Simulation summary

Cu2CdIn2Se5 (Cm, No. 8) by LDA (remark: doubtful: it includes the strain energy of another functional's geometry) → ΔHf -0.38 eV/atom
Sb4AlP5 (I-4m2, No. 119) by PET-OMat-S (machine-learned potential) → ΔHf 0.22 eV/atom
NaTlO (Pmmn, No. 59) by MACE-MPA-0 (machine-learned potential) (remark: doubtful: it relaxed to a cell whose proportions differ from the given one's by over 8%) → ΔHf -1.06 eV/atom
V2Pd3Au3 (Fmmm, No. 69) by HSE06 → ΔHf -0.41 eV/atom
C6H8B2Se4 (P-1, No. 2) by rVV10 → ΔHf -0.05 eV/atom
Zn2GaGe (Pmma, No. 51) by optB88-vdW (remark: doubtful: it includes the strain energy of another functional's geometry) → ΔHf 0.16 eV/atom
Cu5PS4Cl2 (Amm2, No. 38) by LDA (remark: doubtful: it includes the strain energy of another functional's geometry) → ΔHf -0.43 eV/atom
Cs2K2CdAsP (R-3m, No. 166), R-3m order with 100% unlike pairs by MS1 (remark: doubtful: it includes the strain energy of another functional's geometry) → ΔHf -0.42 eV/atom
CrTi2HfC2N2 (Cm), Cm order with 29% unlike pairs by PET-OMat-S (machine-learned potential) → ΔHf -1.04 eV/atom
Cd2HgS2Te (Imm2, No. 44) by vdW-DF (remark: doubtful: it includes the strain energy of another functional's geometry) → ΔHf -0.46 eV/atom
Tl6AlGaPtO8 (F-43m, No. 216) by PBEsol → ΔHf -1.18 eV/atom
Mg2B3 (C2/m) by r2SCAN (remark: doubtful: the cell's symmetry or starting geometry may have kept it from a lower structure) → ΔHf 0.56 eV/atom
Pb3STe2 (P-3m1) by RPA@r2SCAN → ΔHf -0.52 eV/atom
Ru9Pt (P-6m2, No. 187) by SevenNet-0 (machine-learned potential) → ΔHf 0.04 eV/atom
TiWO5 (C2/c, No. 15) by HSE06 (remark: doubtful: it includes the strain energy of another functional's geometry) → ΔHf -2.50 eV/atom
K2PbTa2O7 (I4/mmm) by PBEsol → ΔHf -2.47 eV/atom